[r2SCAN+rVV10] Ca3Al2O6 in R3: ρ = 2.99 g/cm3, energy relative to the most stable decomposition products = 77 meV/atom, cohesive energy (E_coh) = 6.11 eV/atom [experiment: Ca3Al2O6 (β, Pa-3): density 3.04 g/cm³]
[DD-RSH-CAM with spin-orbit coupling] alpha-La2S3: computed band gap E_g = 1.87 eV [experiment: La2S3 (phase not stated): band gap 2.8 eV]
[r²SCAN] Co2IrSc5 in I4/mcm, (001) slab: work function Φ = 3.54 eV
[r2SCAN+U, at the ground state's structure] Ac3Al5O12 in Ia-3d: estimated energy separation from the Ce³⁺ 5d state to the conduction band minimum = 0.66 eV
[HSE06] CaGeO3 wollastonite in P-1: computed band gap E_g = 5.43 eV
[r²SCAN] Ag5Mg2Sn in Pbam: shear modulus G = 21 GPa, elastic modulus = 58 GPa
[HSE06] Ba3La4O9 in Cc: computed band gap E_g = 5.09 eV
[HSE06] Au2HgS2Se2Si in C2: computed band gap E_g = 2.34 eV
[r2SCAN+rVV10] CaCdGa in C2/m: shear modulus G = 35 GPa, elastic modulus = 85 GPa
[r2SCAN+rVV10] GaGeSe3 in P-31m, neutral V_Se, under selenium-rich conditions: E_f = 0.99 eV
[r²SCAN] Gd2US5 in Pnma (remark: the magnetic order is undecided): largest site-resolved magnetic moment = 6.99 μB, volume magnetization μ_0M = 0.13 T, energy change from FM to the most stable non-FM ordering = -1 meV per magnetic atom
[r²SCAN] pre-perovskite PbTiO3 in I4/m, (110) surface: surface energy σ = 0.40 J/m²
[r²SCAN] N8Ti3Y5 in R-3m: heat of formation = -1.81 eV/atom
[r2SCAN with independent particles and HSE06's gap, where absorption reaches 1 per μm] La8O26PbSi6Sr in P3, gap: HSE06, wavelength: 589, thickness: 500 (remark: by direct transitions alone, 0.13 eV above the indirect gap): photon energy at which the absorption coefficient reaches 1 μm⁻¹ = 6.21 eV
[r²SCAN] GaO6RuSr2 in C2/m, species: O2: decomposition energy per O2 released = 3.63 eV per molecule, first-stage gravimetric O2 release capacity = 1.8 %
[r²SCAN] 6H-perovskite Ba3InO9Ru2, (10-11) slab (remark: may be polar): surface energy σ = 0.98 J/m²
[HSE06] Sr16Sc15SbO40 in Cm: computed direct gap E_g^dir = 3.72 eV, computed band gap with SOC = 3.70 eV
[r²SCAN] B2FeNb2 in P4/mbm, (221) slab: surface energy σ = 3.37 J/m²
[r²SCAN] CSbTi3 in Cmcm: incompressibility = 144 GPa
[r²SCAN] BO3RbSr in P6_3/mmc: shear modulus G = 20 GPa, elastic modulus = 55 GPa
[r2SCAN+rVV10] Ge4Hf3Sc2 in P2_1/c: shear modulus G = 71 GPa, elastic modulus = 177 GPa
[r²SCAN] AsCeNRu in P4/nmm: shear modulus G = 50 GPa, elastic modulus = 128 GPa
[r2SCAN+U] AsCaFeO5 in C2/c: ρ = 4.28 g/cm3, energy relative to the most stable decomposition products = 12 meV/atom
[r2SCAN+U] Ni8O16VZn7 in R-3m: largest site-resolved magnetic moment = 2.29 μB, volume magnetization μ_0M = 0.00 T, energy change from FM to the most stable non-FM ordering = -3 meV per magnetic atom
[r²SCAN] O6RhSr4 in R-3c (remark: the magnetic order is undecided): magnetization M = 0.09 μB per atom
[HSE06] Mg3MoO6 in R-3: computed direct gap E_g^dir = 3.96 eV, computed band gap with SOC = 3.83 eV
[r²SCAN] In3Rh2Sc3 in P-62m: magnetization M = 0.00 μB per atom
[r²SCAN] BaGa3Pt2 in Cmcm: cell volume per atom = 20.0 Å3/atom
[r²SCAN] Ca2CoN2Ni in P4_2/mnm: magnetization M = 0.17 μB per atom
[the study of doping limits (r2SCAN+rVV10, against HSE06's band edges)] calcite-type CMgO3: CBM energy minus n-type Fermi-level pinning energy = 1.79 eV, p-type doping limit above the VBM = 0.28 eV
[r²SCAN] IrNi2 in Immm, (011) slab: work function Φ = 4.89 eV
[RPBE] CaGe2La in Amm2, (001) slab: RPBE adsorption energy of N = -0.59 eV